DFT results

formula, space group, method, result
YFeGe, I4/mmm, r2SCAN, μ_0M_s 0.42 T; spin polarisation P(E_F) -56 %
CsAgCuCl4, P21/m, r2SCAN+rVV10, μ_0M_s 0.063 T; spin polarisation P(E_F) -99 %
orthorhombic Y2Mn5B4, Fmmm, r2SCAN, μ_0M_s 0.86 T; spin polarisation P(E_F) -17 %
rhombohedral Na4Cd3PaO8, R-3m, r2SCAN, μ_0M_s 0.055 T; spin polarisation P(E_F) -100 %
orthorhombic GdCoRu, Imma, r2SCAN, μ_0M_s 1.17 T; spin polarisation P(E_F) 45 %
monoclinic Pd8Pt2Cu, C2/m, r2SCAN, μ_0M_s 0.17 T; spin polarisation P(E_F) -30 %
monoclinic C12H8CuN4S2, C2/c, r2SCAN+rVV10, μ_0M_s 0.038 T
trigonal CsCe2Br6, P-31m, r2SCAN+U, μ_0M_s 0.084 T
trigonal Ni15Ti4O24, P-3m1, r2SCAN+U, μ_0M_s 0.43 T
orthorhombic Y2CoO5, Pnma, r2SCAN+U, μ_0M_s 0.33 T; spin polarisation P(E_F) 100 %
cubic Sr2MnFeO6, Fm-3m, r2SCAN+U, μ_0M_s 0.76 T; spin polarisation P(E_F) -21 %
orthorhombic MnFe14Ir, Cmmm, r2SCAN, μ_0M_s 2.52 T; spin polarisation P(E_F) -57 %